First-principles data

Formula  System  Functional  Remark  d_SAM (top uncoated-surface atom to top adsorbate atom, excl. H) [Å]
clean TiN(100) surface  ordered monolayer of the thiol C12H26S (R-SH → RS* + ½ H2, R = dodecyl), 3.2 × 10¹⁴ molecules/cm², 2 per cell  rev-vdW-DF2  this kind of calculation missed its lab check  10.8
adsorbate-free monoclinic WO3(001) surface  ordered monolayer of the sulfonic acid C18H38O3S (R-SO3H → RSO3* + H*, R = octadecyl, H* on a surface anion), 3.69 × 10¹⁴ molecules/cm², 2 per cell  rev-vdW-DF2  this kind of calculation missed its lab check  16.8
bare Co(0001)  ordered monolayer of the alcohol C4H10O (R-OH → RO* + ½ H2, R = butyl), 5.44 molecules per nm², 2 per cell  rev-vdW-DF2  this kind of calculation missed its lab check  6.1
clean Cu2O(111) surface  ordered monolayer of the carboxylic acid C12H24O3 (R-COOH → RCOO* + H*, R = 11-hydroxyundecyl, H* on a surface anion), 3.23 × 10¹⁴ molecules/cm², 1 per cell  rev-vdW-DF2  this kind of calculation missed its lab check; a non-stoichiometric surface may be more stable; protons moved, so the layer isn't quite the equation's product; includes a rearrangement of the surface  10.9
bare AlN(10-10)  ordered monolayer of the thiol C12H26S (R-SH → RS* + H*, R = dodecyl, H* on a surface anion), 3.24 molecules per nm², 1 per cell  rev-vdW-DF2  this kind of calculation missed its lab check  11.5
Cu(100) (clean surface)  ordered monolayer of the phosphonic acid C10H6F17O3P (R-PO(OH)2 → RPO3* + H2, R = 1H,1H,2H,2H-perfluorodecyl), 2.63 × 10¹⁴ molecules/cm², 1 per cell  rev-vdW-DF2  this kind of calculation missed its lab check  12.2
TiO2 (anatase, (101) surface, no adsorbates)  ordered monolayer of the thiol C11H22S (R-SH → RS* + H*, R = undec-10-enyl, H* on a surface anion), 5.17 × 10¹⁴ molecules/cm², 2 per cell  rev-vdW-DF2  this kind of calculation missed its lab check; protons moved, so the layer isn't quite the equation's product  13.9
clean GaN(10-10) surface  ordered monolayer of the thiol C12H26S (R-SH → RS* + H*, R = dodecyl, H* on a surface anion), 2.43 × 10¹⁴ molecules/cm², 2 per cell  rev-vdW-DF2  this kind of calculation missed its lab check  8.9
bare wurtzite ZnO(10-10)  ordered monolayer of the thiol C18H38S (R-SH → RS* + H*, R = octadecyl, H* on a surface anion), 4.47 × 10¹⁴ molecules/cm², 3 per cell  rev-vdW-DF2  this kind of calculation missed its lab check  19.7
low-cristobalite SiO2(101) with single (non-geminal) silanols at an areal density of 4.9 nm⁻²  ordered monolayer of the silanetriol C11H24O3Si (O-H* + R-Si(OH)3 → O-Si(OH)2R* + H2O, R = undec-10-enyl), 4.9 × 10¹⁴ molecules/cm², 2 per cell  rev-vdW-DF2  this kind of calculation missed its lab check; the silanes aren't cross-linked  14.4
W(110) (clean surface)  ordered monolayer of the thiol C2H6S (R-SH → RS* + ½ H2, R = ethyl), 3.54 × 10¹⁴ molecules/cm², 1 per cell  rev-vdW-DF2  this kind of calculation missed its lab check  3.8
Au(111) (clean surface)  ordered monolayer of the thiol C12H10S (R-SH → RS* + ½ H2, R = biphenyl-4-yl), 3.92 × 10¹⁴ molecules/cm², 2 per cell  rev-vdW-DF2  this kind of calculation missed its lab check; without the metal adatoms that real thiolates bind; without the herringbone reconstruction  8.9
bare Mo(110)  ordered monolayer of the amine C18H39N (R-NH2 → RNH2*, R = octadecyl), 4.09 molecules per nm², 2 per cell  rev-vdW-DF2  this kind of calculation missed its lab check  18.6
adsorbate-free monoclinic HfO2(-111) surface  ordered monolayer of the thiol C8H18S (R-SH → RS* + H*, R = octyl, H* on a surface anion), 4.58 × 10¹⁴ molecules/cm², 2 per cell  rev-vdW-DF2  this kind of calculation missed its lab check; protons moved, so the layer isn't quite the equation's product  9.3
clean (0001) facet of α-phase Al2O3  ordered monolayer of the phosphonic acid C6H6F9O3P (R-PO(OH)2 → RPO3H* + H*, R = 1H,1H,2H,2H-perfluorohexyl, H* on a surface anion), 2.04 × 10¹⁴ molecules/cm², 2 per cell  rev-vdW-DF2  this kind of calculation missed its lab check; protons moved, so the layer isn't quite the equation's product; includes a rearrangement of the surface  7.7
Ta(110) (clean surface)  ordered monolayer of the phosphonic acid C18H39O3P (R-PO(OH)2 → RPO3H* + ½ H2, R = octadecyl), 3.72 × 10¹⁴ molecules/cm², 2 per cell  rev-vdW-DF2  this kind of calculation missed its lab check  18.2